First-principles data

[r2SCAN+rVV10 with HSE06 band edges] monoclinic TaS3(10-1) contact on hexagonal ZnO(10-10) (remark: this method failed a lab check: a barrier's change between two metals on one substrate): electron injection barrier = 0.707 eV, hole injection barrier = 1.81 eV
[HSE06 + SOC] In0.75Al0.125Ga0.125As/In0.25Al0.75As0.75Sb0.25 heterojunction on a (001) In0.625Al0.375As substrate: conduction band lineup (second layer measured from the first layer) = 0.866 eV, valence band lineup (first layer measured from the second layer) = 0.0277 eV, computed energy gap of the first layer = 0.637 eV, computed energy gap of the second layer = 1.53 eV
[r2SCAN+rVV10] Pm-3m Ti3AlN(110) on R-3 BaSnF6(01-12): shortest nearest-neighbor distance across the interface = 2.04 Å, dipole-induced potential shift at the interface = -0.514 eV
[r2SCAN+rVV10] orthorhombic ordered Hg0.5Cd0.5S (space group Pna21): E_f = -0.49 eV atom⁻¹
[r2SCAN] Zr2W3Al (space group P63/mmc): V/N = 18.1 Å³ per atom
[r2SCAN+rVV10] orthorhombic GeSe(100)/orthorhombic GeAsSe(001) interface: interfacial work of separation = 0.305 J/m², shortest nearest-neighbor distance across the interface = 3.46 Å, dipole-induced potential shift at the interface = 0.00621 eV
[r2SCAN] tetragonal Li2Mg5S6 (space group P42/nmc): incompressibility = 55 GPa
[r2SCAN+rVV10] cubic Fe(100)/orthorhombic Sr3P4(110) interface: shortest nearest-neighbor distance across the interface = 2.33 Å, dipole-induced potential shift at the interface = 0.631 eV
[r2SCAN+rVV10] cubic GaAs(100)/tetragonal K2MgH4(001) interface: interfacial work of separation = 0.649 J/m², shortest nearest-neighbor distance across the interface = 1.77 Å, dipole-induced potential shift at the interface = 3.18 eV
[r2SCAN+rVV10] Fm-3m Li2S(110) on Fm-3m BaO(100): interfacial work of separation = 0.696 J/m², shortest nearest-neighbor distance across the interface = 1.93 Å, dipole-induced potential shift at the interface = 2.16 eV
[PBEsol] tetragonal Ti2Ni8IrPtAl4 (space group P4/mmm): incompressibility = 205 GPa
[r2SCAN] tetragonal Ti5Ga2N (space group I4/mmm): incompressibility = 147 GPa
[r2SCAN with hybrid band edges] Si0.8Sc0.2O1.38N0.35/4H-SiC gate stack (remark: a learned potential made the glass; this method failed a lab check: barrier for electrons): conduction band lineup (insulator measured from the semiconductor) = 2.18 eV
[r2SCAN+rVV10] R-3c Ga2O3(0001) on R-3c TeO3(0001): interfacial work of separation = 2.95 J/m², shortest nearest-neighbor distance across the interface = 1.83 Å, dipole-induced potential shift at the interface = -0.107 eV
[r2SCAN+rVV10] body-centered tetragonal In(110)/cubic BaS(100) interface (remark: this method failed a lab check: work of separation): interfacial work of separation = 0.538 J/m²
[r2SCAN+rVV10] cubic NaF(100)/SiO2(001) (P41212) interface: shortest nearest-neighbor distance across the interface = 1.62 Å